When the etch step (*O)2SiF2 + H(g) → (*O)SiHF2 + *O• (H• breaking the Si-O back bond, from the Si side; once the site has reacted with 1 HF) on hydroxylated α-cristobalite SiO2(101) with 4.9 single silanols per nm² (1.63 nm² supercell) is calculated with RPBE//r²SCAN+rVV10 (remark: r2SCAN+rVV10 missed its lab check on barriers; semilocal DFT tends to lower or remove radicals' barriers), the E_a from the adsorbed state is 1.85 eV, the E_TS − E_separated reactants is 1.93 eV, the reverse barrier is 0.51 eV and the effective barrier, defined as the largest rise from any state to a later state is 1.93 eV. When the reaction AsH2C(CH3)3(g) → AsHC(CH3)3* + H* (dissociative adsorption) at two top atoms that surface each other across a trough (bare Si and bare Si) on hydrogen-passivated silicon (110) surface outside the reaction site (1.25 nm² supercell) is calculated with HSE06-D3(BJ)//r²SCAN+rVV10 (remark: r2SCAN+rVV10 missed its lab check on barriers; the saddle covers only part of the step), the barrier height with respect to the start of the path is 0.40 eV, the E_TS − E(separated reactants) is -0.80 eV and the reverse barrier is 2.05 eV.